First-principles data

Ta2O5 (space group Cmmm), +4.5% shear strain between [001] and [100] by r²SCAN+D3(BJ) -> energy relative to the unstrained cell 5.846 meV/atom, shear stress 3.035 GPa
Mg3ZnO4 (space group R-3m), +1.6% uniaxial strain along [1-100], other dimensions held by PET-MAD-S 1.6+D3(BJ) (machine-learned potential) -> energy relative to the unstrained cell 2.587 meV/atom, uniaxial stress, positive in tension 5.352 GPa
AlSCl (space group P3m1), uniaxial strain ε = +0.5% along [1-100] by DFT (LDA) -> energy relative to the unstrained cell 0.050 meV/atom, uniaxial stress, positive in tension 0.413 GPa
Rb3KI4 (space group Cmmm), -1% biaxial strain in the (001) plane by SCAN+rVV10 -> energy relative to the unstrained cell 0.722 meV/atom, mean in-plane stress, positive in tension -0.239 GPa
Hg2Zn3SSe4 (space group R3m), +3.6% (11-20) biaxial strain, out-of-plane dimension fixed by Stillinger-Weber (force field) -> energy relative to the unstrained cell 28.24 meV/atom, mean in-plane stress, positive in tension 4.936 GPa
Hg2GeSiAs4 (space group I-4), uniaxial strain ε = -1% along [001] by DFT-PBEsol -> energy relative to the unstrained cell 0.365 meV/atom, uniaxial stress, positive in tension -0.472 GPa
InGa2P3 (space group I-4m2), biaxial ε∥ = -3%, (001) plane by GFN1-xTB (tight binding) -> energy relative to the unstrained cell 14.00 meV/atom, mean in-plane stress, positive in tension -3.293 GPa
cubic Laves phase YbCo2, biaxial ε∥ = +2%, (001) plane by SevenNet-0 (machine-learned potential) -> energy relative to the unstrained cell 0.693 meV/atom, mean in-plane stress, positive in tension 0.583 GPa
OII-hafnium(IV) oxide, biaxial ε∥ = -2.4%, (001) plane by MS-B86bl -> energy relative to the unstrained cell 17.02 meV/atom, mean in-plane stress, positive in tension -11.69 GPa
CsAcSeTe (space group R3m), -0.8% uniaxial strain along [0001] by r²SCAN+D3(BJ)-ATM -> energy relative to the unstrained cell 0.297 meV/atom, uniaxial stress, positive in tension -0.281 GPa
SrNbNO2 (space group I4cm), uniaxial strain ε = -1% along [110] by r²SCAN+rVV10 -> energy relative to the unstrained cell 1.074 meV/atom, uniaxial stress, positive in tension -2.598 GPa
Co3PtN (space group Pm-3m), +2% (001) biaxial strain, out-of-plane dimension fixed by SevenNet-0 (machine-learned potential) -> energy relative to the unstrained cell 12.15 meV/atom, mean in-plane stress, positive in tension 8.548 GPa
Ba2SeH2 (space group I4/mmm), -0.5% biaxial strain in the (100) plane by DFT-r2SCAN -> energy relative to the unstrained cell 0.324 meV/atom, mean in-plane stress, positive in tension -0.428 GPa
Sn2HfSiO6 (space group R3), -3% biaxial strain in the (0001) plane by r²SCAN+rVV10 -> energy relative to the unstrained cell 23.66 meV/atom, mean in-plane stress, positive in tension -8.630 GPa
ZnTe (space group P6422), -1.2% biaxial strain in the (11-20) plane by SevenNet-0+D3(BJ) (machine-learned potential) -> energy relative to the unstrained cell 1.652 meV/atom, mean in-plane stress, positive in tension -0.881 GPa
RaSr2Se3 (space group P-3m1), +2% biaxial strain in the (11-20) plane by vdW-DF2 -> energy relative to the unstrained cell 6.121 meV/atom, mean in-plane stress, positive in tension 1.363 GPa
hexagonal lanthanum sesquioxide (space group P-3m1), +1.8% [1-100]/[0001] shear strain by DFT-PBEsol -> energy relative to the unstrained cell 1.051 meV/atom, shear stress 1.183 GPa
GaN (gallium mononitride) (space group R3m), biaxial ε∥ = +0.8%, (0001) plane by Tersoff (force field) -> energy relative to the unstrained cell 1.899 meV/atom, mean in-plane stress, positive in tension 3.314 GPa
MgPtPd2 (space group P4/mmm), biaxial ε∥ = -2%, (001) plane by PET-OMat-S (machine-learned potential) -> energy relative to the unstrained cell 3.940 meV/atom, mean in-plane stress, positive in tension -2.039 GPa
4H-carborundum (space group P6_3mc), biaxial ε∥ = -3.6%, (0001) plane by SCAN+rVV10 (remark: doubtful: the cell isn't fully relaxed) -> energy relative to the unstrained cell 57.84 meV/atom, mean in-plane stress, positive in tension -26.27 GPa
Li3NbO4 (space group I4/mmm), -0.75% biaxial strain in the (110) plane by vdW-DF2 -> energy relative to the unstrained cell 0.734 meV/atom, mean in-plane stress, positive in tension -1.554 GPa
Li2PtH6 (space group Fm-3m), +1.2% biaxial strain in the (001) plane by DFT-r2SCAN -> energy relative to the unstrained cell 0.515 meV/atom, mean in-plane stress, positive in tension 0.811 GPa
SrW2O6 (space group C2/m), biaxial ε∥ = -0.5%, (001) plane by DFT-r2SCAN -> energy relative to the unstrained cell 0.719 meV/atom, mean in-plane stress, positive in tension -1.562 GPa
SnC (tin monocarbide) (space group P4_2/mnm), uniaxial strain ε = -0.5% along [001] by MACE-MPA-0 (machine-learned potential) -> energy relative to the unstrained cell 0.200 meV/atom, uniaxial stress, positive in tension -0.744 GPa
beta-platinic oxide (space group Pnnm), uniaxial strain ε = -1.5% along [001] by AM05 -> energy relative to the unstrained cell 2.720 meV/atom, uniaxial stress, positive in tension -5.213 GPa
cinnabar cadmium(II) telluride (space group P3_121), +2.4% (10-10) biaxial strain, out-of-plane dimension fixed by DFT-r2SCAN -> energy relative to the unstrained cell 10.35 meV/atom, mean in-plane stress, positive in tension 2.288 GPa
MgCd3S3Se (space group P3m1), biaxial ε∥ = -2.4%, (0001) plane by PET-MAD-S 1.6 (machine-learned potential) -> energy relative to the unstrained cell 8.298 meV/atom, mean in-plane stress, positive in tension -2.187 GPa
LiCu3 (space group Pm-3m), +3.6% [110]/[001] shear strain by DFT-HSE06 -> energy relative to the unstrained cell 2.818 meV/atom, shear stress 2.158 GPa
NaCuC2 (space group P4/mmm), +2% (110) biaxial strain, out-of-plane dimension fixed by DFT-PBEsol -> energy relative to the unstrained cell 10.14 meV/atom, mean in-plane stress, positive in tension 4.526 GPa
Ru2RhNiAl4 (space group Pmm2), uniaxial strain ε = -2% along [100] by DFT-r2SCAN -> energy relative to the unstrained cell 4.800 meV/atom, uniaxial stress, positive in tension -5.987 GPa
zinc blende indium monoantimonide, uniaxial strain ε = +1% along [110] by DFT-PBEsol -> energy relative to the unstrained cell 0.552 meV/atom, uniaxial stress, positive in tension 0.533 GPa
TaB (tantalum monoboride) (space group Cmcm), +1.6% (001) biaxial strain, out-of-plane dimension fixed by MACE-MPA-0 (machine-learned potential) -> energy relative to the unstrained cell 14.63 meV/atom, mean in-plane stress, positive in tension 12.33 GPa